Computed values

According to LDA, the (110) facet of MoRuSi in F-43m (8.1 Å thick film) (remark: doubtful: it includes the strain energy of another functional's geometry) has a surface energy σ of 2.9 J m⁻².
At the RPBE level, neutral Pt on the Ni site (Pt_Ni) in MoNiPt in Imm2 (27-atom supercell, referenced to the pure elements) (remark: doubtful: it includes the strain energy of another functional's geometry) shows a formation enthalpy of 0.2 eV.
At the HSE06@PBE level, a 2D sheet of ClPZr in P3m1 (3L) shows a calculated E_g (direct) of 1.422 eV.
According to PBE, InAlSbAs in P3m1 has a cell volume per atom of 30 Å^3/atom.
According to PBEsol, neutral N at an interstitial site (N_i) in bcc Nb (32-atom supercell, referenced to the pure elements) (remark: doubtful: it includes the strain energy of another functional's geometry) has a formation enthalpy of -3.0 eV.
According to AM05, C3Si5Sn2 in Cm has a density of states within about 0.4 eV of the Fermi energy of 0.197 states/eV per atom.
At the PET-OMat-S (machine-learned potential) level, neutral Nb on the vanadium site (Nb_V) in N3NbTaV in P3m1 (24-atom supercell, referenced to the pure elements) shows a formation enthalpy of 0.0 eV.
According to PET-MAD-S 1.6 (machine-learned potential), ordered Ge0.125Sn0.875 in P-43m has a cell volume per atom of 34 Å^3/atom.
At the LDA (VWN) level, MoSeTe in P63mc shows an electron effective mass of 0.53 mₑ.
At the revPBE level, a neutral Zn vacancy (site 2 of 4) in CdZn4SSe4 in Cm (30-atom cell, from the pure elements) (remark: doubtful: it includes the strain energy of another functional's geometry) shows a formation enthalpy of 2.6 eV.
At the LDA level, the (101) facet of BCo2 in I4/mcm (8.1 Å thick film) (remark: doubtful: it includes the strain energy of another functional's geometry) shows a surface energy σ of 3.6 J m⁻².
According to vdW-DF-cx, AgW3 in Fm-3m has a cell volume per atom of 16 Å^3/atom.
At the r2SCAN+D3(BJ) level, a 2D sheet of ordered SnSSe0.5Te0.5 in Cm (2L) shows a density of states within about 0.2 eV of the Fermi energy of 0.212 states/eV per atom.
At the HSE06@PBE level, the (001) facet of ordered Ge0.5Si0.5O2 in C2 (6.3 Å thick film) shows a calculated energy gap of 5.0 eV.
According to HSE06, the (110) facet of rock-salt CdS (17.2 Å thick film) has a CBM depth below vacuum of 4.7 eV. In experiments on CdS (P63mc), the electron affinity is 4.5 eV (n-type).
According to PBEsol, the (110) surface of Pt2GeSi in P4mm (9.8 Å film) has a work function of 4.9 eV.
According to PBE+D3(BJ), neutral Se on the S site (Se_S) (site 4 of 5) in ordered W0.8Mo0.2SSe in Cm (calculated in a cell of 30 atoms) has a calculated widest DOS gap near the Fermi level E_F of 0.848 eV and a calculated energy gap between occupied and unoccupied states of 0.848 eV.
At the r²SCAN level, neutral Al on the P site (Al_P) in AlPS4 in I-4 (calculated in a cell of 30 atoms) shows an average outward breathing displacement of the defect's nearest neighbours of 0.134 Å and a displacement d_max of the most displaced host atom of 0.399 Å.
According to LDA, the (100) facet of ordered SnS0.5Se0.5 in Pmn21 (4.1 Å thick film) has a CBM depth below vacuum of 4.4 eV.
At the r²SCAN level, a (001) film of Co2CuAl (about 8 Å thick (on the ordered crystal's own axes), with In for the outermost Al) (remark: doubtful) shows a work function of 4.3 eV.
At the vdW-DF level, a sheet of WMoTe4 in Pmma (1 layer) shows a calculated E_g (direct) of 0.882 eV.
According to PBE+D3(BJ), the (110) facet of beta-cristobalite O2Si in I-42d (5.3 Å thick film) has a calculated energy gap of 4.2 eV. Measurements on bulk O2Si (phase not stated) find a band gap of 9.0 eV (indirect).
At the PBEsol+D3(BJ) level, a sheet of Hg3AsSe3SI in P63mc (1 layer) (remark: doubtful) shows a CBM depth below vacuum of 3.7 eV.
According to MACE-MPA-0 (machine-learned potential), H substituting for O (next to 2 Ru) in Sr2TiRuO6 in P4/mmm (1 in 24) has a substitution energy E_sub of 2.5 eV.